Formula & Space group & Case & measured & Method & Remark & Result \\
\hline
Ba2Bi2S5 & C2/m & (100) surface, 11.8 Å film & - & SOGGA & doubtful: it includes the strain energy of another functional's geometry & E$_{surf}$ 0.28 J/m² \\
InAl$_2$PAs$_2$ & P3m1 & Sn-for-Al substitution (Sn$_{Al}$) (site 4 of 4), 1 in 16 & - & r2SCAN+D3(BJ) & doubtful: the moment doesn't fit the electron count, so bands are partly filled on this k-mesh & net magnetic moment of the simulation cell (spin only) 0.556 μ_B; largest single-site spin moment (m$_{max}$) 0.083 μ_B \\
Zr$_2$N$_2$Te & P$\bar{3}$m1 & Nb-for-Zr substitution (Nb$_{Zr}$), 1 in 12 & - & HISS & - & density of states within about 0.4 eV of the Fermi energy 0.095 states/eV per atom \\
chalcopyrite zinc silicon arsenide & - & - & band gap 1.7 eV (chalcopyrite, 300 K, direct) & DSH & - & computed widest band gap in the vicinity of the Fermi level 1.742 eV; computed gap between the highest occupied and lowest unoccupied levels 1.742 eV \\
Sc$_2$CuGe$_2$ & C2/m & (010) surface, 8.1 Å film & - & vdW-DF3-opt1 & - & density of states within about 0.2 eV of the Fermi energy 0.807 states/eV per atom \\
Nb$_3$B$_4$ & Immm & - & - & r2SCAN+SOC & doubtful: it includes the strain energy of another functional's geometry & formation enthalpy -0.84 eV per atom \\
Mo$_3$VSe$_8$ & P$\bar{6}$m2 & neutral Mo monovacancy (v$_{Mo}$) (site 1 of 2), 36-atom cell & - & HISS & doubtful & net magnetic moment of the simulation cell (spin only) 7 μ_B \\
ordered Hg$_{0.4}$Zn$_{0.6}$S & Cm & - & - & PBEsol & - & lattice parameter a 6.777 Å; b 3.919 Å; c-axis length 16.41 Å; calculated density 5.827 g/cc; average nearest-neighbor distance ⟨d$_{NN}$⟩ 2.361 Å; average bond length from Hg to its 4 closest atoms 2.509 Å \\
Y$_5$Sn$_3$ & I4/mcm & (100) surface, 11.9 Å film & - & LDA & - & density of states within about 0.2 eV of the Fermi energy 1.136 states/eV per atom \\
VSn$_2$ & P6$_2$22 & (0001) surface, 4.9 Å film & - & HSE12 & - & computed bandgap 0.00 eV \\
Sn5SSe4 & C2/m & (100) surface, 6.0 Å film & - & HSE12 & - & computed bandgap 1.25 eV \\
TiNi$_2$Al$_5$ & I4/mmm & (100) surface, 7.8 Å film & - & r2SCAN & - & E$_{surf}$ 1.92 J/m² \\
Ta5Ga2C3 & R-3m & Si substituting for Ga, 1 in 8 & - & r2SCAN+SOC & - & density of states within about 0.4 eV of the Fermi energy 0.276 states/eV per atom \\
Fe2PtNi4 & Cm & - & - & r2SCAN & - & lattice parameter a 8.405 Å; b 2.621 Å; c-axis length 7.495 Å; calculated density 10.92 g/cc; average nearest-neighbor distance ⟨d$_{NN}$⟩ 2.480 Å; lattice parameter β (conventional cell) 94.17 deg \\
KOsOBr$_4$ & - & Na-for-K substitution (Na$_{K}$) in a sheet, 1 in 4 & - & PBEsol & doubtful: the cells may be in different spin or electronic states, so their differences needn't come from the stated change & net magnetic moment of the simulation cell (spin only) 0.897 μ_B \\
Y$_6$MnSn$_2$ & - & (10$\bar{1}$0)-oriented slab, about 14 Å thick (on the ordered crystal's own axes) & - & HSE12 & - & work function φ 3.06 eV \\
V$_3$Cu & Cmmm & (010) surface, 7.8 Å film & - & HISS & - & density of states within about 0.2 eV of the Fermi energy 0.560 states/eV per atom \\
rock-salt PbSe & Fm-3m & Si substituting for Pb, 25% Si & - & rev-vdW-DF2 & - & computed gap between the highest occupied and lowest unoccupied levels 0.136 eV \\
Hf$_2$FePtSb$_2$ & I$\bar{4}$2d & (110) surface, 6.6 Å film & - & LDA+U & - & magnetic moment per atom 0.22 μB per atom \\
PdSnSe3 & P21/m & - & - & r2SCAN+D3(BJ) & - & density of states within about 0.2 eV of the Fermi energy 0.394 states/eV per atom \\
Al$_6$P$_3$As$_2$Sb & Cm & neutral As-on-P antisite defect (As$_{P}$) (site 1 of 3), 36-atom cell, from the pure elements & - & SevenNet-0 (machine-learned potential) & - & formation energy 0.27 eV \\
CrIrCo$_2$ & Cmcm & (001) surface, 8.0 Å film & - & r2SCAN & doubtful & E$_{surf}$ 2.78 J/m² \\
V3B2 & P4/mbm & Ni substituting for V (12-fold site), 16.7% Ni & - & r2SCAN-L & - & density of states within about 0.4 eV of the Fermi energy 0.607 states/eV per atom \\
Mo$_3$Ag & Cmmm & (010) surface, 4.3 Å film & - & r2SCAN+rVV10 & - & E$_{surf}$ 2.37 J/m² \\